With DFT-r2SCAN, we obtain for monoclinic Zr7P4 [C2/m, #12] a plasma frequency of 2.04 eV, a rms Fermi velocity of 2.39 ×10⁵ m/s, a resistivity times mean free path of 30.9 ×10⁻¹⁶ Ω m², a lowest plasma frequency of 1.68 eV, a highest plasma frequency of 2.55 eV and a resistivity times mean free path along best axis of 20.8 ×10⁻¹⁶ Ω m².

Calculations on Na2TlNpBr6 [R3] with r²SCAN+rVV10 yield a site moments (Np) of 3.76 μB.

With DFT-r2SCAN, we obtain for tetragonal ZrTaFeRu [P4mm, #99] a colour CIELAB (L*) of 78, a colour CIELAB (a*) of 0.00, a colour CIELAB (b*) of 2 and a colour CIELAB (C*) of 2.

Calculations on monoclinic K3AmO4 [P2/c, #13] with r²SCAN shifted to the HSE06 gap yield a refractive index at long wavelengths of 1.99, an electronic permittivity of 3.94, a refractive index at 589 nm of 2.32, a birefringence at long wavelengths of 0.317, a birefringence at 589 nm of 0.861 and an onset of direct absorption at 1 per μm of 2.29 eV.